Formula & System & Theory & Remark & Core-level Hf 4f7/2 binding-energy shift (relative to the substrate's own line) [eV] \\
\hline
monoclinic HfO$_{2}$($\bar{1}$11) hydroxylated to 2.3 bridged and 2.3 terminal OH groups/nm² & surface Hf atom (bonded to 6 O, and to F of the adsorbate; 1.7 Å below the adsorbate-free surface's top heavy atom; Hf-O 1.96 to 2.56 Å, Hf-adsorbate F 2.33 Å) beside reacted NF3 (split into FN (on O) and 2 × F (on Hf)), coverage 0.76 per nm² & PBEsol ΔSCF on r²SCAN+rVV10 geometries & its lab check passed, but had no case like this; other products may be lower; less sure for a transition metal in a compound & 0.50 \\